[r2SCAN] hexagonal germanium oxide, O-site P: local magnetic moment on the P atom in charge state +4, within its PAW sphere = 0.24 μ_B, local magnetic moment on the P atom in charge state 0, within its PAW sphere = 0.39 μ_B
[r2SCAN] bromellite (beryllia), P at an interstitial site (remark: the spin is unsure; a lower state may be missing; this charge state isn't settled): local magnetic moment on the P atom in charge state 0, within its PAW sphere = 0.38 μ_B